Calculated properties

At the HISS level, the (100) surface of InGaS2 [P21/m] (12.7 Å film) shows a theoretical energy band gap of 1.8 eV.

At the hybrid DFT (HSE06) level, RuPt4Al2 [I4mm] shows a theoretical energy band gap of 0.0 eV.

At the DFT (PBEsol) level, a (110)-oriented surface of BaKSb [F-43m, cubic] (17.3 Å film) shows a theoretical energy band gap of 0.9 eV.

According to HISS+SOC, a (11-20)-oriented surface of AgBaZn₂ [R-3m, rhombohedral] (9.0 Å film) has a theoretical energy band gap of 0.0 eV.

At the HSE06@PBE level, an isolated sheet of MoS₃TeW [Cm, monoclinic] (2 layers) shows a theoretical energy band gap of 0.9 eV.

According to DFT (r2SCAN), a (010)-oriented surface of I₅K₃Na₂ [Immm, orthorhombic] (6.8 Å film) has a theoretical energy band gap of 4.7 eV.

At the HSE12s level, Ca₂F₈Rh [C2/m, monoclinic] shows a theoretical energy band gap of 2.9 eV.

According to hybrid DFT (HSE06), SnGe [Cm] has a theoretical energy band gap of 0.0 eV.